Computed values

## InAlP₂ [P4̄m2], antimony-for-aluminum substitution (SbAl)
HSE06 hybrid DFT results
r_min(Sb–P), charge state q = +2: 2.50 Å
off-center displacement of Sb (charge state +2): 0.00 Å
r_min(Sb–P), charge state q = +1: 2.58 Å
off-center displacement of Sb (charge state +1): 0.05 Å
r_min(Sb–P), charge state q = 0: 2.60 Å
off-center displacement of Sb (charge state 0): 0.24 Å